DFT results

According to anisotropic Eliashberg theory in r2SCAN, SnNb2S4 (R-3m, rhombohedral) has an anisotropic Eliashberg Tc (r2SCAN) of 13.8 K. According to anisotropic Eliashberg theory in r2SCAN, La2Au2Cd (P4/mbm) has an anisotropic Eliashberg Tc (r2SCAN) of 1.3 K. At the anisotropic Eliashberg theory in r2SCAN level, MgPdH (P4/mmm, tetragonal) shows an anisotropic Eliashberg Tc (r2SCAN) of 2.1 K. At the anisotropic Eliashberg theory in r2SCAN level, Th4C3N (Pm-3m, cubic) shows an anisotropic Eliashberg Tc (r2SCAN) of 7.9 K. According to anisotropic Eliashberg theory in r2SCAN, Ti2CuN (P63/mmc, hexagonal) has an anisotropic Eliashberg Tc (r2SCAN) of 0.4 K. At the anisotropic Eliashberg theory in r2SCAN level, anti-NiAs-type MoH shows an anisotropic Eliashberg Tc (r2SCAN) of 3.3 K. According to anisotropic Eliashberg theory in r2SCAN, Nb7Se2 (I4/mmm, tetragonal) has an anisotropic Eliashberg Tc (r2SCAN) of 5.4 K. At the anisotropic Eliashberg theory in r2SCAN level, Li5CuSi2 (P-4m2, tetragonal) shows an anisotropic Eliashberg Tc (r2SCAN) of 0.2 K. According to anisotropic Eliashberg theory in r2SCAN, Li2Ti4N5 (P-3m1, trigonal) has an anisotropic Eliashberg Tc (r2SCAN) of 17.2 K. At the anisotropic Eliashberg theory in r2SCAN level, Nb6ZnTe (Pm-3, cubic) shows an anisotropic Eliashberg Tc (r2SCAN) of 12.1 K. At the anisotropic Eliashberg theory in r2SCAN level, TiCuP (Pnma) shows an anisotropic Eliashberg Tc (r2SCAN) of 0.0 K. At the anisotropic Eliashberg theory in r2SCAN level, Ti5AlC3H (R3m, rhombohedral) shows an anisotropic Eliashberg Tc (r2SCAN) of 0.2 K. At the anisotropic Eliashberg theory in r2SCAN level, CaIrSi2 (Cmcm, orthorhombic) shows an anisotropic Eliashberg Tc (r2SCAN) of 3.8 K. At the anisotropic Eliashberg theory in r2SCAN level, LiAg2Al (Fm-3m, cubic) shows an anisotropic Eliashberg Tc (r2SCAN) of 0.0 K. At the anisotropic Eliashberg theory in r2SCAN level, cubic zirconium nitride shows an anisotropic Eliashberg Tc (r2SCAN) of 14.3 K. When it is measured, the superconducting temperature is 10.7 K (NaCl type, 3.5% vacancies). At the anisotropic Eliashberg theory in r2SCAN level, ScMo3B4 (Pmm2, orthorhombic) shows an anisotropic Eliashberg Tc (r2SCAN) of 0.2 K. At the anisotropic Eliashberg theory in r2SCAN level, YNb4TcRu4 (R-3m, rhombohedral) shows an anisotropic Eliashberg Tc (r2SCAN) of 13.4 K. At the anisotropic Eliashberg theory in r2SCAN level, OsRhAs2 (Pmn21) shows an anisotropic Eliashberg Tc (r2SCAN) of 2.3 K. At the anisotropic Eliashberg theory in r2SCAN level, NaRe2O6 (Fm-3m, cubic) shows an anisotropic Eliashberg Tc (r2SCAN) of 0.0 K. At the anisotropic Eliashberg theory in r2SCAN level, SrMg2Ga2 (I4/mmm) shows an anisotropic Eliashberg Tc (r2SCAN) of 0.0 K. According to anisotropic Eliashberg theory in r2SCAN, CsCl-type TiTc has an anisotropic Eliashberg Tc (r2SCAN) of 1.0 K. At the anisotropic Eliashberg theory in r2SCAN level, D023 hafnium trialuminide (I4/mmm, tetragonal) shows an anisotropic Eliashberg Tc (r2SCAN) of 0.0 K. At the anisotropic Eliashberg theory in r2SCAN level, Ca2AgSi3 (Fmmm, orthorhombic) shows an anisotropic Eliashberg Tc (r2SCAN) of 0.0 K. According to anisotropic Eliashberg theory in r2SCAN, Y2P (R-3m, rhombohedral) has an anisotropic Eliashberg Tc (r2SCAN) of 0.0 K. At the anisotropic Eliashberg theory in r2SCAN level, TaNb2Ge (P42/mmc, tetragonal) shows an anisotropic Eliashberg Tc (r2SCAN) of 17.8 K. At the anisotropic Eliashberg theory in r2SCAN level, DyPt2Be3 (P6/mmm, hexagonal) shows an anisotropic Eliashberg Tc (r2SCAN) of 3.2 K. According to anisotropic Eliashberg theory in r2SCAN, TiAl3-type Pd3In (I4/mmm) has an anisotropic Eliashberg Tc (r2SCAN) of 0.0 K. At the anisotropic Eliashberg theory in r2SCAN level, Rh2Be (I4/mmm, tetragonal) shows an anisotropic Eliashberg Tc (r2SCAN) of 3.8 K. At the anisotropic Eliashberg theory in r2SCAN level, NaCuH3 (I4/mcm) shows an anisotropic Eliashberg Tc (r2SCAN) of 5.2 K. According to anisotropic Eliashberg theory in r2SCAN, Ba3Au2 (P4/mbm, tetragonal) has an anisotropic Eliashberg Tc (r2SCAN) of 0.0 K. According to anisotropic Eliashberg theory in r2SCAN, La10Dy2Al3Sn (Pm, monoclinic) has an anisotropic Eliashberg Tc (r2SCAN) of 2.3 K. According to anisotropic Eliashberg theory in r2SCAN, SrSiH (R-3m, rhombohedral) has an anisotropic Eliashberg Tc (r2SCAN) of 0.3 K.